Computed values

With r2SCAN+D3(BJ)+SOC, we obtain for Sn substituting for Sb in Hf4SbAs2P (P-6m2) (1 in 4) an electronic DOS in a window of about ±0.4 eV centered on the Fermi energy of 0.293 states/eV per atom.

With PBEsol+SOC, we obtain for the point defect Li_V in spinel Mg2VO4 (1 in 4) an electronic DOS in a window of about ±0.4 eV centered on the Fermi energy of 0.126 states/eV per atom, a cell spin magnetic moment of 0.000 Bohr magnetons and a largest single-site spin moment (m_max) of 0.000 Bohr magnetons.

With PBEsol, we obtain for Cu5 O8 (F-43m, #216) an electronic DOS in a window of about ±0.4 eV centered on the Fermi energy of 0.759 states/eV per atom, an electron spin polarization in an energy window around EF of 45.26 %, a VRH shear modulus G of 34.57 GPa, an E_VRH of 94.96 GPa, a second-order elastic constant C11 of 148.9 GPa and a second-order elastic constant C12 of 113.3 GPa.

With HSE06, we obtain for Sc2PdPt8Bi (Cm) (close pair) an electronic DOS in a window of about ±0.4 eV centered on the Fermi energy of 0.399 states/eV per atom.

Calculations on the point defect Ni_Co in Co2 P1 Si1 Y1 (I4mm, #107) (1 in 10) with HSEsol yield an electronic DOS in a window of about ±0.4 eV centered on the Fermi energy of 0.278 states/eV per atom, an electron spin polarization in an energy window around EF of 4.47 %, a cell spin magnetic moment of 8.038 Bohr magnetons and a largest single-site spin moment (m_max) of 1.066 Bohr magnetons.

With PBEsol, we obtain for the point defect P_N (site 1 of 2) in N3 O1 Ti8 (C2/m, #12) (1 in 9) an electronic DOS in a window of about ±0.4 eV centered on the Fermi energy of 0.729 states/eV per atom.

Calculations on the point defect V_Zr (q = 0) (next to 2 Ni and 10 Si) in Ni1 Si3 Zr2 (Fmmm, #69) (24-atom cell) with LDA yield an electronic DOS in a window of about ±0.4 eV centered on the Fermi energy of 0.388 states/eV per atom.

Calculations on Ag1 Al2 Co2 (R3m, #160) with r²SCAN yield an electronic DOS in a window of about ±0.4 eV centered on the Fermi energy of 0.542 states/eV per atom, an electron spin polarization in an energy window around EF of -38.47 % and a largest single-site spin moment (m_max) of 1.637 Bohr magnetons.

With LDA, we obtain for As substituting for Sn in Ti2SnN (P63/mmc) (1 in 8) an electronic DOS in a window of about ±0.4 eV centered on the Fermi energy of 0.649 states/eV per atom.

With SG4, we obtain for the point defect In_Cu in L12 AuCu3 (8.33% In) an electronic DOS in a window of about ±0.4 eV centered on the Fermi energy of 0.314 states/eV per atom.

Calculations on the point defect Ti_Ta (site 1 of 2) in monoclinic tantalum ditelluride (C2/m, #12) (1 in 9) with HISS yield an electronic DOS in a window of about ±0.4 eV centered on the Fermi energy of 0.304 states/eV per atom.

With HSE06, we obtain for the point defect Ag_Mg (14-fold site) in Mg4 Zn3 (P6/mmm, #191) (1 in 24) an electronic DOS in a window of about ±0.4 eV centered on the Fermi energy of 0.275 states/eV per atom.

With r²SCAN, we obtain for SrCaMg6 (P4/mmm) an electronic DOS in a window of about ±0.4 eV centered on the Fermi energy of 0.528 states/eV per atom.

Calculations on the point defect Cu_Pt in Ag5 Pt4 (I4/mmm, #139) (1 in 12) with HISS yield an electronic DOS in a window of about ±0.4 eV centered on the Fermi energy of 0.317 states/eV per atom.

With HSE06, we obtain for the point defect V_Au (q = 0) (next to 3 As) in As1 Au2 Ba2 Sn1 (P-6m2, #187) (24-atom cell) an electronic DOS in a window of about ±0.4 eV centered on the Fermi energy of 0.483 states/eV per atom.

With r2SCAN+SOC, we obtain for Ba3 Hg10 In1 (C2/m, #12) an electronic DOS in a window of about ±0.4 eV centered on the Fermi energy of 0.478 states/eV per atom.

With r2SCAN+rVV10, we obtain for Ge substituting for Ni in L12 MnNi3 (Pm-3m) (1 in 24) an electronic DOS in a window of about ±0.4 eV centered on the Fermi energy of 0.600 states/eV per atom, an electron spin polarization in an energy window around EF of -24.72 % and a largest single-site spin moment (m_max) of 3.616 Bohr magnetons.

With r²SCAN, we obtain for the point defect Ru_Al (q = 0) (next to 6 Al and 8 Ru) in Al4 Pd1 Ru3 (Pmmm, #47) (32-atom cell) an electronic DOS in a window of about ±0.4 eV centered on the Fermi energy of 0.498 states/eV per atom.

With HISS, we obtain for a neutral Sn vacancy (next to 8 In and 4 Sn) in In4Sn5 (I4/mmm) (27-atom cell) an electronic DOS in a window of about ±0.4 eV centered on the Fermi energy of 0.416 states/eV per atom.

Calculations on the point defect Ga_i (q = 0) in Al2 Au3 Ga1 (P21/m, #11) (24-atom cell) with HSE06 yield an electronic DOS in a window of about ±0.4 eV centered on the Fermi energy of 0.183 states/eV per atom.

Calculations on Ag1 Co6 Cu1 (C2/m, #12) with r²SCAN yield an electronic DOS in a window of about ±0.4 eV centered on the Fermi energy of 0.821 states/eV per atom, an electron spin polarization in an energy window around EF of -69.74 % and a largest single-site spin moment (m_max) of 1.936 Bohr magnetons.

Calculations on La1 P4 Sc1 Y2 (P2/m, #10) with r2SCAN+SOC yield an electronic DOS in a window of about ±0.4 eV centered on the Fermi energy of 0.091 states/eV per atom.

With SCAN+rVV10, we obtain for Fe3Co (I4/mmm) an electronic DOS in a window of about ±0.4 eV centered on the Fermi energy of 0.511 states/eV per atom, an electron spin polarization in an energy window around EF of -42.04 % and a largest single-site spin moment (m_max) of 2.767 Bohr magnetons.

With HSE06, we obtain for hexagonal iron germanide an electronic DOS in a window of about ±0.4 eV centered on the Fermi energy of 0.308 states/eV per atom, an electron spin polarization in an energy window around EF of 4.40 % and a largest single-site spin moment (m_max) of 2.540 Bohr magnetons. Measurements on FeGe (P6/mmm) find an ordered moment of 1.7 μB (hexagonal, for Fe, neutron diffraction).

With vdW-DF2, we obtain for TaNiRh (C2) an electronic DOS in a window of about ±0.4 eV centered on the Fermi energy of 0.684 states/eV per atom.

With LAK, we obtain for Ge2 Pt4 Sr1 (P42/mnm, #136) an electronic DOS in a window of about ±0.4 eV centered on the Fermi energy of 0.392 states/eV per atom.

Calculations on rock salt indium phosphide (Fm-3m, #225) with HSE06 (remark: doubtful: the k-mesh, or the interpolation on it, may be too coarse) yield an electronic DOS in a window of about ±0.4 eV centered on the Fermi energy of 0.450 states/eV per atom.

Calculations on the point defect Sb_Cu (6-fold site) in eta-carbide-type Ti3Cu3O (1 in 12) with r²SCAN yield an electronic DOS in a window of about ±0.4 eV centered on the Fermi energy of 0.842 states/eV per atom.

Calculations on UIrSn (P-62m) with r²SCAN yield an electronic DOS in a window of about ±0.4 eV centered on the Fermi energy of 0.869 states/eV per atom, an electron spin polarization in an energy window around EF of 66.06 % and a largest single-site spin moment (m_max) of 2.171 Bohr magnetons.

With PBEsol, we obtain for HfTi2VSe8 (P2/m) an electronic DOS in a window of about ±0.4 eV centered on the Fermi energy of 0.428 states/eV per atom, an electron spin polarization in an energy window around EF of 50.57 % and a largest single-site spin moment (m_max) of 1.541 Bohr magnetons.

Calculations on the point defect In_Ge in Ge2 Hf3 (P4/mbm, #127) (1 in 12) with SOGGA yield an electronic DOS in a window of about ±0.4 eV centered on the Fermi energy of 0.660 states/eV per atom.

With HSE06, we obtain for the point defect B_C in rock salt zirconium carbide (1 in 16) an electronic DOS in a window of about ±0.4 eV centered on the Fermi energy of 0.144 states/eV per atom.